DFT results

The (001) surface plane of CoSn$_4$ intermetallic in I4$_1$/acd, #142 (11.5 Å slab) was studied in DFT-PBEsol, where its work function equals 4.20 eV.
Within DFT-PBEsol, PbClBr(001) surface in Pnma, #62 (13.7 Å slab) is found to have an electron affinity of 3.73 eV.
Within DFT (LDA), a neutral missing Na atom (V$_{\mathrm{Na}}$) (site 2 of 2) in sodium manganese tin selenide Na$_2$MnSnSe$_4$ in I-4, #82 (32-atom simulation cell, with respect to the elemental phases) (remark: doubtful: it includes the strain energy of another functional's geometry) is found to have a formation energy of 2.68 eV.
Within DFT-PBEsol, Ba3SrIr4 in Pm is found to have a density of states within about 0.4 eV of the Fermi level of 0.574 states/eV per atom and an energy of mixing from BaIr and SrIr in the Pnma structure of 3.026 meV/atom.
Within hybrid DFT (HSE06), the (11-20) surface plane of lead tantalum ruthenium oxide Pb$_2$TaRuO$_6$ in R-3, #148 (11.3 Å slab) is found to have a calculated band gap of 1.34 eV.
Within HSE06+D3, an ultrathin sheet of CaHI in P4/nmm, #129 (1-layer slab) is found to have an electron affinity of 2.27 eV.
An Ir-for-Pt substitution (Ir$_{\mathrm{Pt}}$) in Sr$_6$PtNi intermetallic in P-31c, #163 (1 out of 4) was studied in hybrid DFT (HSE06), where its density of states within about 0.4 eV of the Fermi level equals 0.546 states/eV per atom.
Within DFT (r2SCAN), the (001) surface plane of marrite (AgPbAsS$_3$) (7.2 Å slab) is found to have an electron affinity of 3.67 eV.
A Rh-for-Nb substitution (Rh$_{\mathrm{Nb}}$) in β-Nb$_2$C (1 out of 18) was studied in r2SCAN+SOC, where its substitution energy equals 1.10 eV.
Within DFT (r2SCAN), a Cu-for-Zn substitution (Cu$_{\mathrm{Zn}}$) (3-fold site) in Ca$_3$RhZn$_3$ intermetallic in P-1, #2 (1 out of 12) is found to have a substitution energy of 0.74 eV.
Within HISS, Sr$_2$CN$_2$F$_2$(11-20) surface in P-3m1, #164 (8.0 Å slab) is found to have an electron affinity of 0.90 eV.
BaSr2CaSb2O in I4mm was studied in DFT (LDA), where its transverse speed of sound in a polycrystal equals 2.239 km/s and its elastic Debye temperature equals 240.2 K.
The (100) surface plane of WRhPt intermetallic in I4mm, #107 (11.0 Å slab) was studied in DFT-PBEsol, where its work function equals 4.59 eV.
Cd$_5$S$_2$Se$_3$(100) surface in I-4m2, #119 (8.5 Å slab) was studied in SCAN+rVV10, where its ionization potential equals 6.01 eV.
A Ge-for-Sn substitution (Ge$_{\mathrm{Sn}}$) in SrAuZn$_2$Sn intermetallic in I4mm, #107 (doped with 20% germanium) was studied in DFT (r2SCAN), where its density of states within about 0.4 eV of the Fermi level equals 0.324 states/eV per atom.
The (110) surface plane of TiMnFeCo intermetallic in F-43m, #216 (8.1 Å slab) was studied in DFT (r2SCAN) (remark: doubtful), where its density of states within about 0.2 eV of the Fermi level equals 0.708 states/eV per atom, its spin polarisation near the Fermi level equals -26.57 % and its largest spin moment on one atom equals 3.666 μB.